DFT results

bare Ru(0001) versus amorphous SiO2 with 4.1 OH per nm², initial uptake of bis(2,4-dimethylpentadienyl)ruthenium after the inhibitor acetic acid (100 Pa; a full layer wherever it stays), precursor at 10 Pa by transition-state theory on r²SCAN+rVV10 (no better than guessing on published processes) (remark: this method missed its lab check on sticking probabilities; first steps on ideal surfaces, not a film's selectivity; one patch of a glass that a learned potential made; the slab has a lower form; this approach missed its lab check on selectivity; uptake on Ru(0001) is rough; uptake on SiO2 is rough) -> log10 of the uptake selectivity for Ru(0001) over SiO2 (ratio of rates) at 150 °C -35.8, log10 of the uptake selectivity for Ru(0001) over SiO2 (ratio of rates) at 250 °C -29.2